Relaxed structures from a DFT study of these cases:
- an O vacancy with added 2 H near the interface of amorphous HfO2 on amorphous SiO2
- an O vacancy near the interface of amorphous HfO2 on amorphous SiO2

They can include metastable forms and reference structures, such as a clean host or a free molecule. Learned potentials proposed many of the starting structures, and made any amorphous part.

A periodic cell (H2Hf40O149Si35), relaxed in r2SCAN:
226
Lattice="11 0 0 0 11 0 0 0 24.3671" pbc="T T T"
O 3.869 5.826 0.012
O 7.037 3.61 0.124
Si 8.057 2.328 0.178
Hf 7.997 7.349 0.163
Hf 3.261 10.697 0.279
O 0.817 8.564 0.547
O 1.142 3.277 0.599
O 7.117 1.169 0.903
Hf 4.325 7.536 0.948
O 9.352 2.782 1.085
Hf 10.575 4.662 1.146
O 6.229 8.056 1.284
Hf 10.797 10.172 1.281
O 1.518 0.214 1.379
O 8.693 5.733 1.351
O 9.043 8.642 1.481
Hf 7.368 10.076 1.556
O 3.957 0.825 1.89
O 3.456 9.25 1.884
O 9.167 0.144 2.045
Hf 2.238 2.12 2.084
O 4.213 3.273 2.402
O 0.558 5.947 2.356
O 3.387 6.681 2.514
Hf 5.692 1.889 2.64
O 7.421 2.91 2.935
O 5.872 10.781 2.905
Hf 7.792 4.906 3.027
O 0.215 9.076 3.043
O 0.304 1.758 3.082
Hf 9.322 1.914 3.142
O 9.795 4.164 3.232
Hf 1.639 7.603 3.311
O 1.86 3.736 3.355
O 5.858 5.419 3.447
O 7.664 9.245 3.421
Hf 3.704 10.461 3.521
Hf 3.819 4.904 3.564
Hf 9.388 8.261 3.609
O 2.602 1.074 3.977
O 8.227 6.622 4.076
O 8.276 0.612 4.438
Hf 0.337 5.037 4.375
O 2.766 8.797 4.501
O 5.461 1.688 4.614
O 10.926 7.088 4.614
O 2.199 6.02 4.666
Hf 6.694 10.22 4.886
Hf 1.15 2.04 5.041
O 9.979 2.409 5.241
O 4.698 10.254 5.216
O 3.938 3.91 5.33
O 7.505 4.409 5.27
Hf 6.569 6.321 5.418
O 6.158 8.283 5.383
O 9.294 8.926 5.547
O 0.306 0.233 5.667
O 4.564 6.332 5.694
O 1.289 3.916 5.804
O 10.082 5.266 6.08
Hf 4.164 8.431 6.147
Hf 9.249 0.399 6.187
Hf 4.521 2.202 6.306
Hf 8.857 3.674 6.475
O 2.498 1.673 6.649
Hf 2.817 5.212 6.592
Hf 9.852 7.237 6.612
O 7.371 10.633 6.776
O 7.843 6.641 7.042
O 8.384 1.862 7.223
O 0.599 8.164 7.241
O 2.939 9.86 7.183
Hf 1.007 10.152 7.159
O 4.957 0.605 7.542
O 3.194 7.065 7.55
O 5.983 2.899 7.588
O 9.972 10.368 7.823
O 1.221 5.532 7.905
O 5.122 8.786 7.923
O 0.095 2.907 8.032
O 3.459 3.751 7.976
Hf 6.814 0.959 8.314
O 8.802 4.329 8.417
Hf 1.928 2.273 8.558
O 5.665 5.758 8.593
H 6.707 8.48 8.682
O 1.131 0.352 8.782
O 9.782 6.741 8.8
Hf 1.611 7.347 8.905
Hf 4.036 10.435 8.966
Hf 10.793 4.563 9.073
Hf 7.774 6.01 9.127
Hf 5.18 3.868 9.273
Hf 4.641 7.394 9.307
O 6.928 7.947 9.484
O 3.003 8.734 9.517
O 3.491 1.405 9.562
O 8.543 1.058 9.666
H 8.631 8.798 9.667
O 6.057 10.481 9.679
Hf 10.263 10.778 9.783
O 0.331 8.841 9.904
O 3.163 6.202 10.03
O 6.051 2.143 10.093
O 6.972 4.479 10.235
O 1.415 3.518 10.285
O 0.674 6.007 10.346
O 8.896 9.232 10.498
Hf 8.057 2.807 10.653
O 9.876 3.681 10.818
O 4.017 3.794 11.002
Hf 10.39 7.449 10.975
O 8.566 6.444 11.134
O 10.92 0.913 11.198
O 4.941 8.277 11.163
Hf 6.854 9.416 11.316
O 3.849 10.642 11.332
Hf 4.213 1.752 11.481
Hf 2.427 5.176 11.557
Hf 0.301 2.669 11.902
Si 4.191 9.319 12.211
O 7.651 10.961 12.177
O 0.919 7.206 12.348
O 2.409 2.026 12.411
O 7.962 2.49 12.542
Si 8.008 7.135 12.652
O 5.562 1.515 12.875
O 3.476 5.974 12.998
O 9.635 7.729 13.019
O 5.587 9.631 13.032
Si 7.142 1.194 13.107
O 0.925 4.426 13.055
O 3.059 8.789 13.214
Si 0.133 7.47 13.729
O 0.337 1.993 13.81
O 7.858 5.935 13.761
Si 1.867 1.538 13.906
O 2.048 10.97 14.024
O 5.57 7.315 14.141
Si 4.43 6.167 14.288
O 0.674 8.8 14.432
Si 2.156 9.438 14.415
O 9.603 4.189 14.476
Si 0.173 4.622 14.534
O 5.006 4.66 14.547
O 7.522 0.935 14.639
O 0.191 6.242 14.746
Si 5.745 8.938 14.751
O 7.453 9.283 14.923
O 2.825 2.251 14.964
Si 8.323 5.032 15.032
Si 7.831 10.703 15.639
O 7.185 4.055 15.666
O 3.65 6.547 15.688
O 0.761 3.998 15.902
Si 5.58 4.013 15.919
O 2.772 9.257 15.872
O 5.042 2.514 16.242
O 9.359 10.883 16.193
O 8.789 5.968 16.288
Si 3.5 2.066 16.424
O 0.412 1.476 16.813
O 6.902 10.951 16.936
O 3.306 0.576 16.963
Si 4.337 6.367 17.15
Si 0.985 2.984 17.152
O 4.956 4.856 17.174
Si 3.275 9.998 17.207
Si 10.116 0.661 17.394
O 2.584 2.967 17.416
O 5.684 7.228 17.417
O 4.723 9.652 17.793
Si 8.96 5.828 17.89
O 9.213 1.772 18.182
Si 6.16 10.25 18.153
O 8.811 4.293 18.349
O 3.275 6.83 18.276
O 10.342 6.495 18.399
O 2.308 9.39 18.363
O 0.247 3.423 18.53
O 10.514 10.594 18.55
O 7.839 6.569 18.74
Si 6.536 7.459 18.77
O 7 9.004 18.762
Si 9.705 3.114 18.955
Si 2.632 8.027 19.185
O 6.044 0.335 19.335
Si 10.713 7.18 19.818
O 1.281 7.458 19.788
Si 9.972 10.192 20.023
O 5.771 7.034 20.129
O 9.937 8.581 20.109
O 8.515 10.82 20.316
O 3.601 8.418 20.439
Si 7.06 0.47 20.569
O 9.561 2.996 20.579
O 7.164 2.05 20.844
O 10.401 6.158 21.053
O 10.969 10.829 21.144
Si 4.681 7.501 21.221
Si 8.313 2.873 21.609
O 3.885 6.219 21.806
O 6.397 10.768 21.85
O 7.724 4.316 22.039
O 5.458 8.357 22.381
Si 0.412 0.251 22.626
O 0.934 1.804 22.646
Si 10.6 6.57 22.613
O 0.968 7.507 22.553
O 2.542 4.047 22.811
O 5.151 4.15 22.769
O 8.605 2.078 23.022
Si 3.824 5.069 22.956
Si 6.126 9.708 23
O 1.728 10.225 23.004
O 9.346 7.424 23.127
Si 6.639 4.576 23.224
Si 1.607 8.589 23.524
Si 1.891 2.763 23.56
O 10.772 5.349 23.677
O 6.697 6.1 23.689
O 10.391 10.882 23.797
O 3.187 8.514 23.869
O 7.47 9.374 23.869
O 5.151 10.371 24.113
O 2.993 1.768 24.218

A periodic cell (Hf40O149Si35, charge -1, net moment 1 μB), relaxed in HSE06:
224
Lattice="11 0 0 0 11 0 0 0 24.3671" pbc="T T T"
O 7.022 3.66 0.07
Si 8.005 2.368 0.186
Hf 8.007 7.357 0.205
Hf 3.325 10.777 0.232
O 1.167 3.292 0.582
O 0.814 8.755 0.628
O 7.047 1.25 0.92
Hf 4.308 7.596 0.906
O 9.299 2.805 1.095
Hf 10.551 4.636 1.186
O 6.214 8.054 1.206
O 1.65 0.286 1.305
O 9.012 8.702 1.448
Hf 7.287 10.101 1.514
Hf 10.837 10.429 1.454
O 8.686 5.844 1.561
O 3.535 9.333 1.837
O 4.005 0.918 1.871
O 9.009 0.144 2.023
Hf 2.247 2.129 2.078
O 0.624 5.874 2.316
O 4.147 3.397 2.536
O 3.421 6.725 2.483
Hf 5.648 1.974 2.723
O 0.133 1.355 2.944
O 5.862 10.819 2.942
O 7.372 3.019 3.011
O 0.176 9.121 3.043
Hf 9.223 1.887 3.153
O 9.805 4.119 3.249
Hf 7.882 4.984 3.317
Hf 1.593 7.609 3.264
O 7.524 9.117 3.331
O 1.474 3.448 3.406
Hf 9.32 8.271 3.486
Hf 3.743 10.478 3.496
O 5.975 5.514 3.643
Hf 4.024 5.111 3.701
O 2.54 1.02 3.913
O 8.181 0.58 4.404
Hf 0.373 4.974 4.365
O 8.357 6.665 4.429
O 2.765 8.779 4.421
O 10.916 7.091 4.46
O 5.318 1.698 4.633
O 2.189 5.976 4.602
Hf 6.683 10.071 4.89
Hf 1.106 1.963 4.998
O 9.978 2.339 5.203
O 4.697 10.168 5.207
O 3.888 3.88 5.318
O 9.256 9.069 5.372
O 7.631 4.436 5.5
O 6.144 8.154 5.5
O 4.48 6.281 5.599
O 0.259 0.172 5.712
O 1.286 3.859 5.812
Hf 6.554 6.22 5.876
Hf 9.182 0.346 6.136
O 10.171 5.28 6.063
Hf 4.1 8.379 6.13
Hf 9.819 7.277 6.321
Hf 4.443 2.2 6.368
O 2.413 1.624 6.623
Hf 9.076 3.618 6.65
Hf 2.777 5.144 6.588
O 7.295 10.644 6.733
O 0.493 8.081 7.124
O 8.356 1.838 7.196
O 8.06 6.807 7.183
O 2.776 9.732 7.3
Hf 0.834 10.112 7.259
O 4.874 0.56 7.547
O 3.169 7.014 7.471
O 5.917 2.876 7.603
O 9.813 10.322 7.809
O 3.437 3.66 7.929
O 5.059 8.779 7.872
O 0.016 3.039 8.006
O 1.272 5.487 7.953
O 5.869 5.774 8.075
Hf 6.736 0.95 8.291
Hf 1.833 2.224 8.518
O 8.821 4.293 8.555
O 0.895 0.449 8.749
Hf 1.621 7.385 8.77
Hf 4.013 10.316 8.962
O 9.957 6.591 9.064
Hf 5.141 4.015 9.24
Hf 10.867 4.642 9.221
Hf 7.9 6.136 9.19
Hf 4.873 7.357 9.266
O 3.341 1.254 9.529
O 3.134 8.477 9.612
O 8.444 1.129 9.652
O 6.86 7.719 9.716
O 0.4 8.906 9.658
O 6.016 10.47 9.675
Hf 10.047 10.761 9.799
O 3.812 5.743 9.904
O 5.993 2.214 10.045
O 6.868 4.633 10.206
O 1.428 3.496 10.268
O 1.059 6.134 10.386
Hf 8.025 2.941 10.541
O 9.025 9.205 10.668
O 9.904 3.679 10.881
Hf 10.406 7.637 10.92
O 4.023 3.613 11.024
O 10.827 0.878 11.192
O 5.027 8.217 11.235
Hf 6.991 9.278 11.176
O 8.748 6.414 11.295
O 3.846 10.537 11.318
Hf 4.251 1.633 11.377
Hf 2.617 5.057 11.415
Hf 0.318 2.599 11.887
O 7.594 10.892 12.123
Si 4.218 9.242 12.197
O 0.807 7.562 12.35
O 2.426 1.914 12.368
O 7.896 2.471 12.404
Si 8.093 7.111 12.723
O 5.541 1.442 12.847
Si 7.131 1.16 12.987
O 0.998 4.381 12.99
O 3.499 5.935 12.955
O 5.544 9.61 13.14
O 3.089 8.727 13.219
O 9.56 7.802 13.263
O 0.373 1.972 13.806
O 7.828 5.904 13.825
Si 0.095 7.541 13.778
Si 1.889 1.471 13.859
O 1.975 10.897 13.997
O 5.538 7.252 14.226
Si 4.381 6.09 14.282
O 9.635 4.156 14.398
Si 0.214 4.597 14.434
Si 2.201 9.389 14.409
O 7.584 0.924 14.527
O 5.012 4.619 14.557
O 0.244 6.204 14.643
Si 5.894 8.816 14.562
O 0.769 8.709 14.668
O 2.853 2.147 14.942
Si 8.369 4.968 15.02
O 7.418 9.297 15.008
Si 7.812 10.782 15.62
O 7.212 4.007 15.672
O 3.596 6.469 15.675
O 0.757 3.984 15.838
O 3.069 9.334 15.759
Si 5.61 3.988 15.925
O 5.02 2.515 16.274
O 8.893 5.853 16.292
O 9.302 10.896 16.263
Si 3.475 2.065 16.422
O 6.792 0.075 16.833
O 0.379 1.489 16.82
O 3.253 0.607 17.048
Si 0.953 3.007 17.106
Si 4.316 6.336 17.126
O 5.02 4.87 17.171
Si 3.297 10.021 17.188
O 5.601 7.3 17.343
Si 10.102 0.682 17.434
O 2.552 3.001 17.37
O 4.744 9.711 17.776
Si 8.96 5.809 17.899
Si 6.176 10.327 18.097
O 9.2 1.796 18.208
O 2.294 9.303 18.23
O 3.257 6.758 18.268
O 0.219 3.462 18.483
O 8.774 4.313 18.456
O 10.303 6.503 18.464
O 7.776 6.595 18.595
O 7.055 9.058 18.577
O 10.526 10.639 18.601
Si 6.52 7.536 18.654
Si 9.705 3.131 18.984
Si 2.622 7.989 19.131
O 6.076 0.361 19.312
O 1.284 7.457 19.78
Si 10.717 7.193 19.865
O 5.8 7.173 20.05
O 9.972 8.609 20.141
Si 9.976 10.219 20.071
O 3.596 8.45 20.349
O 8.491 10.788 20.314
Si 7.065 0.482 20.569
O 9.597 2.979 20.605
O 7.195 2.056 20.826
O 10.438 6.192 21.114
Si 4.686 7.559 21.15
O 10.905 10.885 21.22
Si 8.327 2.879 21.617
O 3.91 6.251 21.697
O 6.365 10.789 21.829
O 7.732 4.328 21.99
O 5.42 8.402 22.334
O 0.962 1.873 22.622
Si 0.409 0.333 22.683
O 5.161 4.214 22.7
Si 10.592 6.613 22.68
O 0.947 7.561 22.664
O 2.55 4.114 22.777
Si 3.837 5.133 22.883
O 8.575 2.095 23.033
Si 6.147 9.71 22.978
O 1.717 10.297 22.995
O 9.33 7.463 23.14
Si 6.65 4.616 23.173
Si 1.93 2.819 23.538
O 6.75 6.13 23.632
Si 1.562 8.7 23.595
O 10.708 5.379 23.732
O 7.489 9.367 23.817
O 10.443 0.034 23.908
O 3.16 8.608 23.862
O 3.065 1.835 24.142
O 5.235 10.375 24.139
O 3.879 5.918 24.28

A periodic cell (Hf40O149Si35, charge -2), relaxed in HSE06:
224
Lattice="11 0 0 0 11 0 0 0 24.3671" pbc="T T T"
O 7.029 3.636 0.079
Si 8.015 2.346 0.188
Hf 7.999 7.343 0.217
Hf 3.333 10.77 0.232
O 1.165 3.285 0.586
O 0.833 8.751 0.661
O 7.055 1.227 0.916
Hf 4.305 7.58 0.905
O 9.304 2.781 1.103
Hf 10.537 4.622 1.189
O 6.208 8.047 1.206
O 1.657 0.287 1.308
O 9.004 8.679 1.461
Hf 7.291 10.09 1.524
Hf 10.846 10.435 1.481
O 8.677 5.823 1.562
O 3.561 9.333 1.826
O 4.01 0.911 1.872
O 9.005 0.127 2.035
Hf 2.257 2.129 2.084
O 0.611 5.859 2.312
O 4.131 3.385 2.536
O 3.408 6.719 2.479
Hf 5.643 1.964 2.735
O 5.863 10.814 2.947
O 0.117 1.309 2.954
O 7.368 3.003 3.017
O 0.166 9.117 3.059
Hf 9.214 1.871 3.17
O 9.795 4.103 3.249
Hf 7.871 4.973 3.335
Hf 1.576 7.595 3.264
O 7.513 9.103 3.339
O 1.45 3.426 3.403
Hf 9.311 8.264 3.503
Hf 3.74 10.468 3.496
O 5.963 5.497 3.622
Hf 4.014 5.106 3.704
O 2.534 1.01 3.912
O 8.174 0.563 4.413
Hf 0.359 4.958 4.367
O 8.35 6.655 4.43
O 2.762 8.77 4.4
O 10.905 7.077 4.46
O 5.305 1.694 4.637
O 2.175 5.963 4.594
Hf 6.674 10.054 4.903
Hf 1.097 1.938 5.011
O 9.972 2.325 5.204
O 4.689 10.161 5.206
O 3.873 3.868 5.31
O 9.244 9.056 5.387
O 7.622 4.432 5.508
O 6.128 8.139 5.503
O 4.468 6.268 5.59
O 0.251 0.157 5.752
O 1.273 3.844 5.805
Hf 6.539 6.208 5.906
O 10.157 5.267 6.061
Hf 4.08 8.375 6.136
Hf 9.172 0.327 6.154
Hf 9.813 7.26 6.34
Hf 4.428 2.194 6.38
O 2.4 1.623 6.628
Hf 2.763 5.13 6.587
Hf 9.073 3.602 6.67
O 7.28 10.631 6.741
O 0.49 8.067 7.112
O 8.336 1.828 7.19
O 8.045 6.818 7.188
O 2.761 9.74 7.286
Hf 0.814 10.095 7.314
O 3.136 7.006 7.445
O 4.859 0.553 7.544
O 5.902 2.873 7.604
O 9.782 10.316 7.833
O 3.428 3.652 7.922
O 1.26 5.459 7.947
O 5.041 8.768 7.869
O 10.988 3.037 7.995
O 5.858 5.774 8.059
Hf 6.713 0.943 8.305
Hf 1.813 2.219 8.53
O 8.803 4.293 8.562
O 0.864 0.46 8.776
Hf 1.601 7.359 8.768
O 9.957 6.594 9.025
Hf 4.003 10.306 8.976
Hf 5.122 4.01 9.246
Hf 10.849 4.633 9.231
Hf 7.889 6.149 9.202
Hf 4.856 7.352 9.274
O 3.331 1.253 9.518
O 8.432 1.15 9.648
O 3.104 8.464 9.579
O 0.392 8.901 9.626
O 6.84 7.719 9.732
O 5.991 10.477 9.675
Hf 9.997 10.767 9.829
O 3.794 5.73 9.889
O 5.979 2.216 10.042
O 6.843 4.64 10.202
O 1.412 3.474 10.263
O 1.041 6.105 10.377
Hf 8.005 2.953 10.552
O 9.02 9.194 10.676
O 9.899 3.661 10.884
Hf 10.395 7.637 10.91
O 4.009 3.605 11.026
O 10.808 0.864 11.22
O 4.966 8.199 11.204
O 8.75 6.378 11.25
Hf 6.95 9.263 11.254
O 3.804 10.524 11.304
Hf 4.242 1.613 11.378
Hf 2.618 5.06 11.436
Hf 0.315 2.585 11.901
O 7.642 10.925 12.082
Si 4.233 9.249 12.212
O 0.845 7.56 12.3
O 2.422 1.912 12.368
O 7.872 2.496 12.411
Si 8.081 7.103 12.685
O 5.543 1.424 12.825
O 3.513 5.948 12.941
Si 7.139 1.154 12.984
O 1.003 4.381 12.997
O 5.629 9.599 13.013
O 9.587 7.773 13.161
O 3.116 8.767 13.271
Si 0.114 7.562 13.72
O 0.385 1.96 13.818
O 7.857 5.914 13.809
Si 1.914 1.5 13.88
O 2.084 10.945 14.089
Si 4.441 6.168 14.249
O 5.57 7.316 14.156
O 9.656 4.186 14.422
Si 0.232 4.631 14.445
O 7.591 0.945 14.522
O 5.04 4.673 14.54
Si 2.199 9.409 14.451
O 0.275 6.244 14.62
O 0.715 8.79 14.563
Si 5.756 8.965 14.709
O 2.858 2.252 14.931
O 7.464 9.311 14.93
Si 8.382 5.003 15.027
O 3.629 6.52 15.646
Si 7.829 10.754 15.58
O 7.221 4.06 15.693
O 0.776 4.024 15.855
Si 5.611 4.041 15.913
O 2.839 9.249 15.905
O 9.328 10.918 16.231
O 5.039 2.558 16.26
O 8.915 5.893 16.295
Si 3.499 2.095 16.401
O 6.851 0.062 16.839
O 0.389 1.514 16.812
O 3.292 0.613 16.968
Si 0.972 3.023 17.109
Si 4.324 6.395 17.103
O 4.993 4.907 17.16
Si 3.286 10.037 17.216
Si 10.104 0.701 17.407
O 2.569 2.995 17.384
O 5.636 7.302 17.373
O 4.728 9.726 17.823
Si 8.989 5.84 17.901
Si 6.181 10.329 18.076
O 9.207 1.819 18.189
O 3.26 6.85 18.237
O 2.313 9.418 18.365
O 0.235 3.471 18.492
O 8.797 4.341 18.454
O 10.344 6.516 18.462
O 7.823 6.631 18.624
O 7.046 9.073 18.625
O 10.533 10.668 18.59
Si 6.541 7.543 18.68
Si 9.714 3.144 18.974
Si 2.643 8.046 19.162
O 6.095 0.388 19.282
O 1.313 7.472 19.808
Si 10.745 7.209 19.864
O 5.827 7.149 20.076
O 9.994 8.624 20.128
Si 9.992 10.235 20.055
O 8.513 10.809 20.309
O 3.625 8.441 20.398
Si 7.069 0.472 20.547
O 9.588 2.979 20.595
O 7.183 2.041 20.855
O 10.445 6.206 21.111
Si 4.71 7.532 21.172
O 10.915 10.883 21.224
Si 8.328 2.867 21.618
O 3.928 6.221 21.705
O 6.376 10.733 21.787
O 7.731 4.315 22
O 5.441 8.36 22.372
O 0.958 1.861 22.635
Si 0.407 0.319 22.693
O 5.161 4.183 22.72
Si 10.579 6.607 22.683
O 0.931 7.558 22.691
O 2.547 4.1 22.777
Si 3.84 5.11 22.892
O 8.594 2.088 23.036
Si 6.156 9.696 22.97
O 1.715 10.285 23.009
O 9.312 7.45 23.142
Si 6.651 4.593 23.186
Si 1.927 2.808 23.545
Si 1.561 8.691 23.616
O 10.692 5.367 23.73
O 6.743 6.104 23.652
O 7.488 9.366 23.831
O 10.445 0.015 23.921
O 3.16 8.591 23.863
O 3.069 1.831 24.145
O 5.226 10.391 24.098
O 3.874 5.895 24.288

A periodic cell (Hf40O150Si35), relaxed in r2SCAN:
225
Lattice="11 0 0 0 11 0 0 0 24.3671" pbc="T T T"
O 7.07 3.62 0.091
Hf 8.067 7.333 0.15
Si 8.085 2.331 0.169
Hf 3.286 10.702 0.251
O 0.841 8.587 0.499
O 1.215 3.26 0.57
O 7.131 1.177 0.874
Hf 4.377 7.571 0.907
O 9.389 2.782 1.061
Hf 10.637 4.635 1.143
O 1.563 0.221 1.343
O 8.753 5.705 1.322
O 6.294 8.02 1.272
Hf 10.825 10.183 1.265
O 9.096 8.641 1.458
Hf 7.392 10.068 1.522
O 3.989 0.826 1.857
O 3.464 9.242 1.862
O 9.185 0.153 2.012
Hf 2.278 2.118 2.076
O 4.234 3.285 2.373
O 0.587 5.943 2.35
O 3.444 6.675 2.455
Hf 5.73 1.889 2.562
O 7.465 2.901 2.902
O 5.928 10.783 2.858
Hf 7.862 4.887 3.001
O 0.263 9.059 3.011
O 0.333 1.73 3.073
Hf 9.357 1.904 3.147
O 9.845 4.141 3.227
Hf 1.714 7.602 3.268
O 1.862 3.706 3.36
O 5.927 5.396 3.423
O 7.733 9.258 3.393
Hf 3.882 4.928 3.547
Hf 3.75 10.454 3.495
Hf 9.439 8.261 3.587
O 2.659 1.079 3.962
O 8.28 6.612 4.028
O 8.369 0.626 4.449
Hf 0.363 5.034 4.381
O 2.823 8.792 4.449
O 5.531 1.687 4.529
O 2.227 6.023 4.605
O 10.959 7.077 4.628
Hf 6.775 10.228 4.861
Hf 1.207 2.072 5.019
O 4.784 10.232 5.147
O 9.999 2.436 5.3
O 3.96 3.934 5.299
O 7.577 4.4 5.288
Hf 6.611 6.306 5.362
O 6.268 8.272 5.362
O 9.386 8.931 5.532
O 0.372 0.264 5.637
O 4.591 6.343 5.554
O 1.326 3.95 5.805
O 10.125 5.245 6.141
Hf 4.267 8.418 6.123
Hf 9.319 0.466 6.239
Hf 4.59 2.21 6.195
O 2.567 1.756 6.595
Hf 8.883 3.681 6.566
Hf 2.862 5.269 6.561
Hf 9.987 7.269 6.556
O 7.463 10.679 6.715
O 7.96 6.687 6.945
O 3.013 9.823 7.024
Hf 1.103 10.166 7.109
O 0.666 8.18 7.246
O 4.997 0.612 7.407
O 8.505 1.865 7.423
O 5.964 2.976 7.463
O 3.253 7.094 7.478
O 1.266 5.599 7.905
O 5.172 8.849 7.875
O 10.21 10.519 7.853
O 3.459 3.87 7.985
O 0.156 2.969 8.068
Hf 6.804 0.909 8.311
O 5.7 5.808 8.334
Hf 2.014 2.334 8.516
O 8.736 4.312 8.577
O 1.71 0.3 8.715
Hf 3.878 10.571 8.816
Hf 7.719 6.202 8.908
O 9.792 6.674 8.913
Hf 1.784 7.375 8.932
Hf 5.211 3.951 9.149
Hf 10.868 4.652 9.089
Hf 4.877 7.567 9.35
O 3.77 1.683 9.494
O 3.157 8.772 9.517
O 8.23 10.943 9.537
O 6.986 7.844 9.693
O 5.777 10.691 9.68
O 6.543 2.395 9.849
O 0.47 8.815 9.8
Hf 10.197 10.503 9.852
O 3.402 6.251 10.043
O 1.483 3.553 10.28
O 6.798 4.947 10.381
O 0.883 6.084 10.405
Hf 7.991 3.457 10.725
O 10.757 1.09 10.817
Hf 7.171 9.65 10.806
O 9.954 3.897 10.851
Hf 10.381 7.478 10.928
O 4.112 3.824 10.988
O 9.211 9.144 11.014
O 5.103 8.545 11.211
O 3.695 10.779 11.353
Hf 4.093 1.786 11.501
Hf 2.575 5.137 11.463
O 8.819 6.456 11.736
Hf 0.264 2.683 11.822
Si 4.146 9.455 12.163
O 7.368 10.988 12.216
O 2.304 1.992 12.379
O 7.964 2.567 12.458
O 0.481 7.459 12.54
O 5.515 1.756 12.822
O 7.218 8.227 12.837
Si 7.068 1.328 13.036
O 0.936 4.368 13.026
O 2.913 8.742 12.953
O 3.41 5.945 13.071
Si 8.282 7.014 13.15
O 5.175 9.847 13.393
O 0.201 1.878 13.682
Si 1.727 1.431 13.844
O 1.882 10.861 13.926
O 7.601 5.845 14.036
Si 6.169 8.739 14.019
Si 0.044 7.482 14.081
O 9.435 7.702 14.069
O 5.343 7.396 14.347
Si 2.234 9.353 14.302
O 9.586 4.232 14.372
Si 4.317 6.122 14.386
Si 0.194 4.568 14.493
O 7.432 1.042 14.589
O 5.046 4.678 14.605
O 0.866 8.665 14.792
O 2.701 2.108 14.915
O 0.4 6.125 14.859
Si 8.301 4.872 15.136
O 7.088 9.437 15.161
O 3.264 9.309 15.544
O 7.187 3.85 15.741
Si 7.659 10.89 15.68
O 0.658 3.801 15.837
O 3.55 6.386 15.811
Si 5.572 3.917 15.94
O 4.941 2.437 16.153
O 9.207 10.896 16.197
Si 3.411 1.976 16.362
O 8.854 5.749 16.38
O 0.353 1.353 16.835
O 6.808 0.249 17.003
O 3.228 0.499 16.95
Si 3.379 9.911 17.031
Si 0.922 2.873 17.125
O 5.01 4.736 17.238
Si 4.33 6.218 17.229
Si 10.033 0.586 17.414
O 2.525 2.892 17.363
O 5.627 7.176 17.398
O 4.827 9.651 17.637
Si 8.965 5.734 17.983
O 2.386 9.143 18.049
Si 6.19 10.304 18.135
O 9.181 1.717 18.229
O 3.302 6.614 18.41
O 0.217 3.36 18.501
O 8.768 4.242 18.547
O 10.343 6.428 18.452
O 7.109 9.024 18.512
O 10.403 10.485 18.546
O 7.822 6.56 18.701
Si 6.563 7.507 18.674
Si 9.709 3.038 19.014
Si 2.653 7.938 19.11
O 5.982 0.189 19.456
O 1.266 7.526 19.747
Si 10.723 7.149 19.845
O 5.837 7.208 20.084
Si 9.923 10.128 20.057
O 9.907 8.518 20.174
O 3.596 8.45 20.344
O 8.455 10.715 20.388
Si 7.038 0.441 20.641
O 9.646 2.884 20.634
O 7.209 2.031 20.787
O 10.48 6.106 21.072
O 10.945 10.826 21.121
Si 4.697 7.571 21.159
Si 8.349 2.826 21.607
O 3.944 6.249 21.722
O 7.783 4.285 22.006
O 6.372 10.887 21.991
O 5.443 8.425 22.338
O 1.045 7.483 22.53
Si 0.434 0.264 22.594
O 0.976 1.813 22.605
Si 10.681 6.544 22.624
O 5.204 4.182 22.709
O 2.602 4.061 22.777
Si 3.877 5.105 22.889
O 1.749 10.234 22.947
O 8.606 2.032 23.015
Si 6.152 9.71 23.039
O 9.434 7.407 23.131
Si 6.694 4.585 23.18
Si 1.956 2.762 23.517
Si 1.64 8.607 23.485
O 6.775 6.114 23.619
O 10.857 5.326 23.682
O 3.22 8.554 23.831
O 7.527 9.339 23.829
O 10.431 10.905 23.782
O 3.062 1.748 24.139
O 5.228 10.279 24.248
O 3.929 5.883 24.299
